crystal	space group	method	theoretical density [g/cm³]	energy relative to the most stable decomposition products [meV/atom]	cohesive energy [eV per atom]	DOS(E_F) [per eV per atom]
InAu2La2	P4/mbm, tetragonal	r²SCAN	9.77	-19	4.32	0.68
ordered Na0.5Li0.5Pd	Imm2, orthorhombic	r²SCAN	6.51	58	2.93	0.28